WC predicts that InCrF₆ [R3̄] has a largest local magnetic moment (spin contribution) of 2.695 Bohr magnetons, a MAE (positive for easy axis) of -0.003 meV atom⁻¹, a magnetocrystalline anisotropy energy density (positive for an easy axis) of -0.038 MJ/m³ and an orbital magnetic moment μL of the most magnetic species of -0.046 Bohr magnetons. GGA-PBEsol gives Au₂KPO₄ [I4̄2m] a formation enthalpy of -1.16 eV/atom. r²SCAN gives Cu₄MoTi₃ [R3̄m] a N(E) within ~0.2 eV of EF of 0.944 states/eV per atom. MACE-MPA-0 (machine-learned potential) predicts that ScCsMo2O8 [P-3m1] (remark: without LO-TO splitting) has a highest optical phonon frequency at Γ of 918 cm⁻¹. WC gives B2 CaO (at 6 GPa) a mh* (harmonic average over directions) of 0.693 m_0. r2SCAN+rVV10 gives VSn4S4Se6 [P3m1] a formation enthalpy of -0.53 eV/atom. DFT-LDA predicts that SnTi₂Se₆ [P3̄1m] (shear strain of +1.2% between the [112̄0] and [11̄00] directions) has a N(E) within ~0.2 eV of EF of 0.383 states/eV per atom. HSE predicts that Sn₃Ag₂Au₂ [Amm2] (cell parameters taken from Ni₂Ag₂Sn₃) has a N(E) within ~0.2 eV of EF of 0.272 states/eV per atom.